{"formula": "rhombohedral IrCo3Si4 (iridium cobalt silicide)", "sg": "R3, No. 146", "xc": "PBE", "B0 [GPa]": 226}
{"formula": "tetragonal ThPt2Si2 (thorium platinum silicide)", "sg": "P4/nmm, No. 129", "case": "(001)-plane biaxial strain: -2%", "xc": "r2SCAN", "relative change in the (001) interplanar spacing [%]": 2.303}
{"formula": "orthorhombic Re3Cr3Pt2 intermetallic", "sg": "Amm2, No. 38", "xc": "WC", "electronic density of states near the Fermi level (within about 0.2 eV) [states/eV per atom]": 0.927}
{"formula": "rhombohedral ScRuFe2O6 (scandium ruthenium iron oxide)", "sg": "R3, No. 146", "xc": "SevenNet-l3i5 (machine-learned potential)", "elastic constant C44 [GPa]": 47.01}
{"formula": "monoclinic PbGa2O4 (lead gallium oxide)", "sg": "Cc, No. 9", "case": "+1.5% biaxial strain parallel to (001), zero out-of-plane strain", "xc": "PET-OMat-S (machine-learned potential)", "total energy per atom referenced to zero strain [meV atom⁻¹]": 3.124, "average in-plane normal stress (+ tensile, − compressive) [GPa]": 2.032}
{"formula": "tetragonal lithium thioantimonate", "sg": "I-42m, No. 121", "xc": "PBEsol", "calculated VBM–CBM gap [eV]": 2.1}
{"formula": "Li2TiWO6", "sg": "P4/m", "xc": "PBEsol", "average volume per atom [Å3/atom]": 11}
{"formula": "orthorhombic Ba2CoVO6 (barium cobalt vanadium oxide)", "sg": "Pmm2, No. 25", "xc": "HSE06", "maximum local spin moment [Bohr magnetons]": 2.576}